Formula & System & Theory & Remark & Result \\
\hline
Si3Ge (P-4m2) with In on 0.694% of the Si sites (2.5×10²⁰ cm⁻³) & ordered alloy, periodic array of neutral dopants, site beside 2 Si and 2 Ge, at the undoped r2SCAN lattice, site symmetry mm2, no spin-orbit coupling & DFT (r2SCAN) & not checked against measurements; another form is close in energy, and other methods may prefer it & zone-folding-corrected Fermi velocity ratio v_F(doped)/v_F(undoped band) 0.94; band-unfolding weight on the Fermi surface 83 %; In character of the band at the Fermi surface 4.1 %; wavefunction weight of the undoped band on the replaced atom at k_F 0.5 % \\
InP (F-43m) with Be on 6.25% of the In sites (1.2×10²¹ cm⁻³) & periodic array of neutral dopants, at the undoped r2SCAN+rVV10 lattice, no spin-orbit coupling & DFT (r2SCAN) & not checked against measurements & zone-folding-corrected Fermi velocity ratio v_F(doped)/v_F(undoped band) 0.96; band-unfolding weight on the Fermi surface 96 %; Be character of the band at the Fermi surface 0.9 %; wavefunction weight of the undoped band on the replaced atom at k_F 1.7 % \\
Ge (Fd-3m) with Sb on 1.85% of the Ge sites (8.1×10²⁰ cm⁻³) & periodic array of neutral dopants, at the undoped r2SCAN lattice, no spin-orbit coupling, conduction band edge taken at L & HSE06 on r2SCAN geometries & not checked against measurements & zone-folding-corrected Fermi velocity ratio v_F(doped)/v_F(undoped band) 1; band-unfolding weight on the Fermi surface 97 %; Sb character of the band at the Fermi surface 4.5 %; wavefunction weight of the undoped band on the replaced atom at k_F 1.9 % \\
Tl-doped Ge (Fd-3m, 6.8×10²⁰ cm⁻³, 1.56 at.% substitutional Tl) & periodically repeated neutral dopants, lattice constants fixed at the undoped r2SCAN values, no SOC, L-point conduction band edge & HSE06 on r2SCAN geometries & not checked against measurements & zone-folding-corrected Fermi velocity ratio v_F(doped)/v_F(undoped band) 1; band-unfolding weight on the Fermi surface 81 %; Tl character of the band at the Fermi surface 5.5 %; wavefunction weight of the undoped band on the replaced atom at k_F 1.6 % \\
4H-SiC (P63mc) doped with 7.6×10²⁰ cm⁻³ P (1.56% of the Si sublattice) & dopants: neutral and periodic, site: quasi-cubic, neighbors: 4 C, lattice: undoped r2SCAN, site symmetry: 3m, SOC: off & LAK on r2SCAN geometries & not checked against measurements; another form is close in energy, and other methods may prefer it & zone-folding-corrected Fermi velocity ratio v_F(doped)/v_F(undoped band) 0.95; band-unfolding weight on the Fermi surface 97 %; P character of the band at the Fermi surface 4.9 %; wavefunction weight of the undoped band on the replaced atom at k_F 1.0 % \\
F-43m SiGe host with boron incorporated at 3.12% of the silicon lattice positions (7.3×10²⁰ cm⁻³) & periodically doped ordered alloy, neutral impurities, r2SCAN cell parameters from before doping, excluding SOC & TASK on r2SCAN geometries & not checked against measurements & zone-folding-corrected Fermi velocity ratio v_F(doped)/v_F(undoped band) 1; band-unfolding weight on the Fermi surface 99 %; B character of the band at the Fermi surface 1.7 %; wavefunction weight of the undoped band on the replaced atom at k_F 1.2 % \\
yttrium-doped R3m InGaZnO4 with a dopant concentration of 3.1×10²¹ cm⁻³ (25% of the gallium sites) & crystalline, separate Ga and Zn layers, periodic dopants (q = 0), undoped r2SCAN cell, w/o SOC & TASK on r2SCAN geometries & not checked against measurements & CB velocity ratio (doped/undoped, corrected for zone folding, at the E_F expected for 1 e⁻ per dopant) 1.06; unfolded CB spectral weight at E_F assuming 1 e⁻ per dopant 86 %; Y-projected weight of the conduction band at the E_F expected for one electron per dopant 2.5 %; replaced-atom character of the undoped conduction band at the energy corresponding to a filling of one electron per dopant 4.8 % \\
Si3Ge (P-4m2) with Sn on 2.08% of the Si sites (7.5×10²⁰ cm⁻³) & ordered alloy, periodic array of neutral dopants, site beside 2 Si and 2 Ge, at the undoped r2SCAN lattice, site symmetry mm2, no spin-orbit coupling & TASK on r2SCAN geometries & not checked against measurements; another form is close in energy, and other methods may prefer it & CB velocity ratio (doped/undoped, corrected for zone folding, at the E_F expected for 1 e⁻ per dopant) 0.99; unfolded CB spectral weight at E_F assuming 1 e⁻ per dopant 99 %; Sn-projected weight of the conduction band at the E_F expected for one electron per dopant 2.0 %; replaced-atom character of the undoped conduction band at the energy corresponding to a filling of one electron per dopant 1.5 % \\
ZnO:Mg (P6₃mc) with [Mg] = 5.9×10²⁰ cm⁻³ (1.39% of Zn sites) & regularly spaced neutral dopants, constrained to the pristine r2SCAN cell, no SO coupling & LAK on r2SCAN geometries & not checked against measurements & CB velocity ratio (doped/undoped, corrected for zone folding, at the E_F expected for 1 e⁻ per dopant) 1; unfolded CB spectral weight at E_F assuming 1 e⁻ per dopant 100 %; Mg-projected weight of the conduction band at the E_F expected for one electron per dopant 0.2 %; replaced-atom character of the undoped conduction band at the energy corresponding to a filling of one electron per dopant 0.7 % \\
3C-SiC (space group F-43m) with 0.926% of the C atoms replaced by N (4.5×10²⁰ cm⁻³) & regularly spaced neutral dopants, constrained to the pristine r2SCAN cell, no SO coupling & LAK on r2SCAN geometries & not checked against measurements & zone-folding-corrected Fermi velocity ratio v_F(doped)/v_F(undoped band) 1; band-unfolding weight on the Fermi surface 94 %; N character of the band at the Fermi surface 1.0 %; wavefunction weight of the undoped band on the replaced atom at k_F 0.2 % \\
InP (F-43m) with Si on 3.12% of the In sites (6.1×10²⁰ cm⁻³) & periodic array of neutral dopants, at the undoped r2SCAN+rVV10 lattice, no spin-orbit coupling & TASK on r2SCAN geometries & not checked against measurements; the band is ill-defined at some k-points & zone-folding-corrected Fermi velocity ratio v_F(doped)/v_F(undoped band) 0.91; band-unfolding weight on the Fermi surface 90 %; Si character of the band at the Fermi surface 4.1 %; wavefunction weight of the undoped band on the replaced atom at k_F 1.7 % \\
GaN (P63mc) with Si on 1.39% of the N sites (6.1×10²⁰ cm⁻³) & periodic array of neutral dopants, at the undoped r2SCAN lattice, no spin-orbit coupling & DFT (r2SCAN) & not checked against measurements & band velocity relative to the undoped band's (corrected for the array's band folding, valence band, at the level that one hole per dopant would reach) 0.97; fraction of spectral weight preserved in the unfolded valence band at the energy that one hole per impurity atom would reach 67 %; share of the band on Si (valence band, at the level that one hole per dopant would reach) 0.2 %; share of the band on the replaced atom before doping (valence band, at the level that one hole per dopant would reach) 1.1 % \\
F-43m InP host with tellurium incorporated at 3.7% of the phosphorus lattice positions (7.3×10²⁰ cm⁻³) & periodic impurity array (q = 0), undoped r2SCAN+rVV10 latt. params., w/o SOC & DFT (r2SCAN) & not checked against measurements & zone-folding-corrected Fermi velocity ratio v_F(doped)/v_F(undoped band) 1; band-unfolding weight on the Fermi surface 97 %; Te character of the band at the Fermi surface 1.5 %; wavefunction weight of the undoped band on the replaced atom at k_F 1.4 % \\
Ge-substituted R3m InGaZnO4 (Zn-site fraction 6.25%, dopant density 7.7×10²⁰ cm⁻³) & crystalline, separate Ga and Zn layers, periodic dopants (q = 0), undoped r2SCAN cell, w/o SOC & TASK on r2SCAN geometries & not checked against measurements & zone-folding-corrected Fermi velocity ratio v_F(doped)/v_F(undoped band) 1.01; band-unfolding weight on the Fermi surface 95 %; Ge character of the band at the Fermi surface 1.4 %; wavefunction weight of the undoped band on the replaced atom at k_F 0.5 % \\
Sb-doped Ge (Fd-3m, 3.4×10²⁰ cm⁻³, 0.781 at.% substitutional Sb) & periodically repeated neutral dopants, lattice constants fixed at the undoped r2SCAN values, no SOC, L-point conduction band edge & DFT (r2SCAN) & not checked against measurements & zone-folding-corrected Fermi velocity ratio v_F(doped)/v_F(undoped band) 1; band-unfolding weight on the Fermi surface 99 %; Sb character of the band at the Fermi surface 2.0 %; wavefunction weight of the undoped band on the replaced atom at k_F 0.8 % \\
GaN:Ge (P6₃mc) with [Ge] = 9.2×10²⁰ cm⁻³ (2.08% of N sites) & regularly spaced neutral dopants, constrained to the pristine r2SCAN cell, no SO coupling & DFT (r2SCAN) & not checked against measurements & band velocity relative to the undoped band's (corrected for the array's band folding, valence band, at the level that one hole per dopant would reach) 0.92; fraction of spectral weight preserved in the unfolded valence band at the energy that one hole per impurity atom would reach 74 %; share of the band on Ge (valence band, at the level that one hole per dopant would reach) 0.7 %; share of the band on the replaced atom before doping (valence band, at the level that one hole per dopant would reach) 1.6 % \\